First-principles data

1. CsGaS₂ [R3̄m]: DFT-PBEsol computed band gap 1.44 eV
2. Na₄AuIBrCl [P2/m], +1.6% uniaxial strain along [001]: hybrid DFT (HSE06) computed band gap 2.83 eV
3. W₂VSi₆ [C222]: DFT-PBEsol computed band gap 0.00 eV
4. Hf₃GaN₂ [Immm]: DFT (r2SCAN) computed band gap 0.00 eV